Calculated properties

Task: estimate the LDA on r2SCAN+rVV10 geometries result for a wurtzite AlN(0001) thin-film capacitor with its top and bottom Pt(111) electrodes shorted together (8 cation planes thick, fcc Pt strained to fit the film, abrupt single-domain model, with 1/3 N removed for each outermost cation at its top interface, polarized away from the top interface) (remark: the same calculation in HSE06 missed its lab check; an electrode reconstructed).
Answer: electron barrier (interface that the polarization points away from) 2.52 eV, electron barrier (interface that the polarization points toward) 2.99 eV, hole barrier (interface that the polarization points away from) 1.81 eV and hole barrier (interface that the polarization points toward) 1.34 eV

Q: What does LDA on r2SCAN+rVV10 geometries give for a wurtzite Al₀.₆₇Sc₀.₃₃N(0001) thin-film capacitor with its top and bottom Pt(111) electrodes shorted together (8 cation planes thick, ordered alloy with zigzag chains of the rarer cation, fcc Pt strained to fit the film, abrupt single-domain model, with Sc in place of all the outermost cations at its top interface, polarized toward the top interface) (remark: the same calculation in HSE06 missed its lab check; a band edge may be pinned at the Fermi level)?
A: The electron barrier (interface that the polarization points away from) is 1.60 eV, the electron barrier (interface that the polarization points toward) is 2.59 eV, the hole barrier (interface that the polarization points away from) is 1.27 eV and the hole barrier (interface that the polarization points toward) is 0.28 eV.

Q: What does PBEsol on r2SCAN+rVV10 geometries give for a shorted capacitor of wurtzite Al0.67Sc0.33N (0001) between Ti-ended TiN(111) electrodes (8 cation planes thick, ordered alloy with zigzag chains of the rarer cation, rock-salt TiN strained to fit the film, single domain, with Ga in place of all the outermost cations at its top interface, polarized away from the top interface) (remark: the same calculation in HSE06 missed its lab check; the electrode is strained by up to 5.6%; an interface reacted; carriers spilled into the film in r2SCAN+rVV10, so barriers and fields reflect a pinned band edge, not the interface)?
A: The electron barrier (interface that the polarization points away from) is -0.75 eV, the electron barrier (interface that the polarization points toward) is 1.63 eV, the hole barrier (interface that the polarization points away from) is 3.86 eV and the hole barrier (interface that the polarization points toward) is 1.48 eV.

Q: What does RPBE on r2SCAN+rVV10 geometries give for a short-circuited TiN(111)/Hf₀.₅Zr₀.₅O₂(001)/TiN(111) capacitor with a polar Pca2_1 film and N-terminated electrodes (8 cation planes thick, ordered alloy, rock-salt TiN strained to fit the film, abrupt single-domain model, polarization counted from cubic fluorite, with 1 O removed for each outermost cation at its top interface, polarized away from the top interface) (remark: the same calculation in HSE06 missed its lab check)?
A: The electron barrier (interface that the polarization points away from) is 2.06 eV, the electron barrier (interface that the polarization points toward) is 4.08 eV, the hole barrier (interface that the polarization points away from) is 2.18 eV and the hole barrier (interface that the polarization points toward) is 0.17 eV.

Task: estimate the TASK on r2SCAN+rVV10 geometries result for a short-circuited TiN(111)/ZrO₂(001)/TiN(111) capacitor with a polar Pca2_1 film and N-terminated electrodes (tFE = 8 cation layers, B1-TiN strained to the FE lattice, abrupt monodomain model, P vs. cubic fluorite) (remark: the same calculation in HSE06 missed its lab check; an electrode reconstructed).
Answer: electron barrier (interface that the polarization points away from) 2.76 eV, electron barrier (interface that the polarization points toward) 4.46 eV, hole barrier (interface that the polarization points away from) 2.39 eV and hole barrier (interface that the polarization points toward) 0.70 eV

Task: estimate the PBEsol on r2SCAN+rVV10 geometries result for a shorted capacitor of polar (Pca21) Hf0.5Zr0.5O2 (001) between O-ended IrO2(100) electrodes (8 cation planes thick, ordered alloy, rutile IrO2 strained to fit the film, abrupt single-domain model, polarization counted from cubic fluorite, with 1/2 O removed for each outermost cation at its top interface, polarized away from the top interface) (remark: the same calculation in HSE06 missed its lab check).
Answer: electron barrier (interface that the polarization points away from) 2.01 eV, electron barrier (interface that the polarization points toward) 1.10 eV, hole barrier (interface that the polarization points away from) 2.00 eV and hole barrier (interface that the polarization points toward) 2.92 eV